Computed values

1. gaseous Ru(SiCl2CH3)Cp(CO)2: ωB97X-D3(BJ) dipole moment 4.06 D
2. gaseous In(CH3S)(CH3)2: ωB97X-D3(BJ) dipole moment 2.33 D
3. gaseous Al(CH3C(O)O)Cl2: ωB97X-D3(BJ) dipole moment 4.72 D
4. gaseous Al2(C17H32N3)2(OMe)2(Me)2 (C17H32N3 has SMILES CCN(CC)C(=NC1CCCCC1)[N-]C1CCCCC1), from the solid, SG C2/c, 2 formula units in the primitive cell: rev-vdW-DF2 dipole moment 0.61 D, lowest harmonic wavenumber 11 cm-1, mean Al-N bond length 2.001 Å, mean Al-O bond length 1.898 Å, mean Al-C bond length 1.993 Å
5. gaseous YCl3(NMe3), name: trichloro(trimethylamine)yttrium: ωB97M-V without VV10//ωB97X-D3(BJ) dipole moment 5.82 D
6. gaseous Re(C6H5O)(CO)3 (C6H5O has SMILES [O-]C=C1C=CC=C1), from the solid, SG P21/c, 4 formula units in the primitive cell: rev-vdW-DF2 dipole moment 5.11 D, lowest harmonic wavenumber 26 cm-1, mean Re-C bond length 2.169 Å
7. gaseous B(CH3)(OCH3)2: ωB97X-D3(BJ) dipole moment 1.51 D
8. gaseous Al(GeH2Cl)Cl2: ωB97X-D3(BJ) dipole moment 3.34 D
9. gaseous Ru(NH2)3Cl: ωB97X-D3(BJ) dipole moment 4.42 D
10. gaseous Mo(SiH3O)(SiH3)Cl3: ωB97X-D3(BJ) dipole moment 3.82 D
11. gaseous In(GeH2Cl)Cl2: ωB97X-D3(BJ) dipole moment 3.38 D
12. gaseous CoEt(CO)4, name: tetracarbonyl(ethyl)cobalt: ωB97M-V without VV10//ωB97X-D3(BJ) dipole moment 0.18 D